## trigonal Ba2 Br1 H1 O1 (space group P3m1, #156)
r2SCAN+rVV10 shifted to the HSE06 gap results
photon energy at which the direct absorption coefficient reaches 1 μm⁻¹: 4.71 eV
computed absorption onset energy minus bandgap: 0.04 eV
photon energy at which the direct absorption coefficient reaches 10 μm⁻¹: 4.94 eV
direct absorption coefficient at 589 nm: 0.00 per μm
η_max of an ideal 0.5 μm thick solar cell (direct transitions only): 0.0 %

## C6H6OS4 (space group Cc)
r2SCAN+rVV10 shifted to the HSE06 gap results
photon energy at which the direct absorption coefficient reaches 1 μm⁻¹: 3.90 eV
computed absorption onset energy minus bandgap: 0.22 eV
photon energy at which the direct absorption coefficient reaches 10 μm⁻¹: 4.12 eV
direct absorption coefficient at 589 nm: 0.00 per μm
η_max of an ideal 0.5 μm thick solar cell (direct transitions only): 0.1 %

## monoclinic H1 Mg1 Te1 (space group C2/m, #12)
r2SCAN+rVV10 shifted to the HSE06 gap results
photon energy at which the direct absorption coefficient reaches 1 μm⁻¹: 3.86 eV
computed absorption onset energy minus bandgap: 0.27 eV
photon energy at which the direct absorption coefficient reaches 10 μm⁻¹: 4.21 eV
direct absorption coefficient at 589 nm: 0.00 per μm
η_max of an ideal 0.5 μm thick solar cell (direct transitions only): 0.2 %

## monoclinic Ag1 Al1 P2 S6 (space group C2, #5)
r2SCAN+rVV10 shifted to the HSE06 gap results
photon energy at which the direct absorption coefficient reaches 1 μm⁻¹: 3.33 eV
computed absorption onset energy minus bandgap: 0.52 eV
photon energy at which the direct absorption coefficient reaches 10 μm⁻¹: 3.52 eV
direct absorption coefficient at 589 nm: 0.00 per μm
η_max of an ideal 0.5 μm thick solar cell (direct transitions only): 1.8 %

## monoclinic Mo3 O12 Rb2 Th1 (space group C2/c, #15)
r2SCAN shifted to the HSE06 gap results
photon energy at which the direct absorption coefficient reaches 1 μm⁻¹: 5.05 eV
computed absorption onset energy minus bandgap: 0.01 eV
photon energy at which the direct absorption coefficient reaches 10 μm⁻¹: 5.37 eV
direct absorption coefficient at 589 nm: 0.00 per μm
η_max of an ideal 0.5 μm thick solar cell (direct transitions only): 0.0 %

## trigonal Br6 In1 Rb1 Sr1 (space group P-31c, #163)
r2SCAN+rVV10 shifted to the HSE06 gap results
photon energy at which the direct absorption coefficient reaches 1 μm⁻¹: 4.21 eV
computed absorption onset energy minus bandgap: 0.11 eV
photon energy at which the direct absorption coefficient reaches 10 μm⁻¹: 4.44 eV
direct absorption coefficient at 589 nm: 0.00 per μm
η_max of an ideal 0.5 μm thick solar cell (direct transitions only): 0.0 %

## CsRb2V3F12 (space group P-1)
r2SCAN+U shifted to the HSE06 gap results
photon energy at which the direct absorption coefficient reaches 1 μm⁻¹: 3.34 eV
computed absorption onset energy minus bandgap: 0.01 eV
photon energy at which the direct absorption coefficient reaches 10 μm⁻¹: 6.82 eV
direct absorption coefficient at 589 nm: 0.00 per μm
η_max of an ideal 0.5 μm thick solar cell (direct transitions only): 1.5 %

## monoclinic Ca3 K2 O10 Si3 (space group C2/c, #15)
r2SCAN shifted to the HSE06 gap results
photon energy at which the direct absorption coefficient reaches 1 μm⁻¹: 7.20 eV
computed absorption onset energy minus bandgap: 0.51 eV
photon energy at which the direct absorption coefficient reaches 10 μm⁻¹: 7.97 eV
direct absorption coefficient at 589 nm: 0.00 per μm
η_max of an ideal 0.5 μm thick solar cell (direct transitions only): 0.0 %

## monoclinic F5 H1 K6 (space group C2/m, #12)
r2SCAN shifted to the HSE06 gap results
photon energy at which the direct absorption coefficient reaches 1 μm⁻¹: 5.99 eV
computed absorption onset energy minus bandgap: 0.18 eV
photon energy at which the direct absorption coefficient reaches 10 μm⁻¹: 6.06 eV
direct absorption coefficient at 589 nm: 0.00 per μm
η_max of an ideal 0.5 μm thick solar cell (direct transitions only): 0.0 %

## PbCeTeO6 (space group P-31c)
r2SCAN shifted to the HSE06 gap results
photon energy at which the direct absorption coefficient reaches 1 μm⁻¹: 3.24 eV
computed absorption onset energy minus bandgap: 0.41 eV
photon energy at which the direct absorption coefficient reaches 10 μm⁻¹: 3.69 eV
direct absorption coefficient at 589 nm: 0.00 per μm
η_max of an ideal 0.5 μm thick solar cell (direct transitions only): 2.9 %

## monoclinic As1 Cs1 F4 O1 (space group P21/c, #14)
r2SCAN shifted to the HSE06 gap results
photon energy at which the direct absorption coefficient reaches 1 μm⁻¹: 6.60 eV
computed absorption onset energy minus bandgap: 0.18 eV
photon energy at which the direct absorption coefficient reaches 10 μm⁻¹: 7.36 eV
direct absorption coefficient at 589 nm: 0.00 per μm
η_max of an ideal 0.5 μm thick solar cell (direct transitions only): 0.0 %

## C8H9BrO2 (space group Pnma)
r2SCAN+rVV10 shifted to the HSE06 gap results
photon energy at which the direct absorption coefficient reaches 1 μm⁻¹: 4.82 eV
computed absorption onset energy minus bandgap: 0.28 eV
photon energy at which the direct absorption coefficient reaches 10 μm⁻¹: 4.95 eV
direct absorption coefficient at 589 nm: 0.00 per μm
η_max of an ideal 0.5 μm thick solar cell (direct transitions only): 0.0 %

## triclinic B2 Mg2 O5 (space group P1, #1)
r2SCAN shifted to the HSE06 gap results
photon energy at which the direct absorption coefficient reaches 1 μm⁻¹: 7.26 eV
computed absorption onset energy minus bandgap: 0.74 eV
photon energy at which the direct absorption coefficient reaches 10 μm⁻¹: 8.53 eV
direct absorption coefficient at 589 nm: 0.00 per μm
η_max of an ideal 0.5 μm thick solar cell (direct transitions only): 0.0 %

## tetragonal K2 O7 Sr1 Ta2 (space group I4/mmm, #139)
r2SCAN shifted to the HSE06 gap results
photon energy at which the direct absorption coefficient reaches 1 μm⁻¹: 4.80 eV
computed absorption onset energy minus bandgap: 1.19 eV
photon energy at which the direct absorption coefficient reaches 10 μm⁻¹: 5.30 eV
direct absorption coefficient at 589 nm: 0.00 per μm
η_max of an ideal 0.5 μm thick solar cell (direct transitions only): 0.0 %

## orthorhombic Gd1 Ge3 H2 K3 O10 (space group Pnma, #62)
r2SCAN shifted to the HSE06 gap results
photon energy at which the direct absorption coefficient reaches 1 μm⁻¹: 5.80 eV
computed absorption onset energy minus bandgap: 0.28 eV
photon energy at which the direct absorption coefficient reaches 10 μm⁻¹: 6.73 eV
direct absorption coefficient at 589 nm: 0.00 per μm
η_max of an ideal 0.5 μm thick solar cell (direct transitions only): 0.0 %

## monoclinic Bi2 Cs3 K1 O5 (space group Cm, #8)
r2SCAN+rVV10 shifted to the HSE06 gap results
photon energy at which the direct absorption coefficient reaches 1 μm⁻¹: 3.86 eV
computed absorption onset energy minus bandgap: 0.04 eV
photon energy at which the direct absorption coefficient reaches 10 μm⁻¹: 4.06 eV
direct absorption coefficient at 589 nm: 0.00 per μm
η_max of an ideal 0.5 μm thick solar cell (direct transitions only): 0.1 %

## fergusonite LaNbO4 (space group C2/c)
r2SCAN shifted to the HSE06 gap results
photon energy at which the direct absorption coefficient reaches 1 μm⁻¹: 5.46 eV
computed absorption onset energy minus bandgap: 0.09 eV
photon energy at which the direct absorption coefficient reaches 10 μm⁻¹: 5.73 eV
direct absorption coefficient at 589 nm: 0.00 per μm
η_max of an ideal 0.5 μm thick solar cell (direct transitions only): 0.0 %

## AlAsS4 (space group I222)
r2SCAN+rVV10 shifted to the HSE06 gap results
photon energy at which the direct absorption coefficient reaches 1 μm⁻¹: 3.40 eV
computed absorption onset energy minus bandgap: 0.54 eV
photon energy at which the direct absorption coefficient reaches 10 μm⁻¹: 3.97 eV
direct absorption coefficient at 589 nm: 0.00 per μm
η_max of an ideal 0.5 μm thick solar cell (direct transitions only): 1.8 %

## orthorhombic Ca1 N6 (space group Fddd, #70)
r2SCAN shifted to the HSE06 gap results
photon energy at which the direct absorption coefficient reaches 1 μm⁻¹: 5.31 eV
computed absorption onset energy minus bandgap: 0.54 eV
photon energy at which the direct absorption coefficient reaches 10 μm⁻¹: 5.41 eV
direct absorption coefficient at 589 nm: 0.00 per μm
η_max of an ideal 0.5 μm thick solar cell (direct transitions only): 0.0 %

## monoclinic C5H9N3 (space group P21/c, #14)
r2SCAN+rVV10 shifted to the HSE06 gap results
photon energy at which the direct absorption coefficient reaches 1 μm⁻¹: 6.07 eV
computed absorption onset energy minus bandgap: 0.02 eV
photon energy at which the direct absorption coefficient reaches 10 μm⁻¹: 6.22 eV
direct absorption coefficient at 589 nm: 0.00 per μm
η_max of an ideal 0.5 μm thick solar cell (direct transitions only): 0.0 %

## monoclinic Al3 Ca1 O7 Y1 (space group P21, #4)
r2SCAN shifted to the HSE06 gap results
photon energy at which the direct absorption coefficient reaches 1 μm⁻¹: 6.20 eV
computed absorption onset energy minus bandgap: 0.23 eV
photon energy at which the direct absorption coefficient reaches 10 μm⁻¹: 7.11 eV
direct absorption coefficient at 589 nm: 0.00 per μm
η_max of an ideal 0.5 μm thick solar cell (direct transitions only): 0.0 %

## Ba3BiO3Cl3 (space group Pnma)
r2SCAN+rVV10 shifted to the HSE06 gap results
photon energy at which the direct absorption coefficient reaches 1 μm⁻¹: 5.15 eV
computed absorption onset energy minus bandgap: 0.01 eV
photon energy at which the direct absorption coefficient reaches 10 μm⁻¹: 5.17 eV
direct absorption coefficient at 589 nm: 0.00 per μm
η_max of an ideal 0.5 μm thick solar cell (direct transitions only): 0.0 %

## monoclinic Au1 Li5 O4 (space group C2/m, #12)
r2SCAN shifted to the HSE06 gap results
photon energy at which the direct absorption coefficient reaches 1 μm⁻¹: 4.22 eV
computed absorption onset energy minus bandgap: 0.44 eV
photon energy at which the direct absorption coefficient reaches 10 μm⁻¹: 4.63 eV
direct absorption coefficient at 589 nm: 0.00 per μm
η_max of an ideal 0.5 μm thick solar cell (direct transitions only): 0.0 %

## triclinic C4H12N2O13Sr2 (space group P-1, #2)
r2SCAN+rVV10 shifted to the HSE06 gap results
photon energy at which the direct absorption coefficient reaches 1 μm⁻¹: 5.35 eV
computed absorption onset energy minus bandgap: 0.38 eV
photon energy at which the direct absorption coefficient reaches 10 μm⁻¹: 6.69 eV
direct absorption coefficient at 589 nm: 0.00 per μm
η_max of an ideal 0.5 μm thick solar cell (direct transitions only): 0.0 %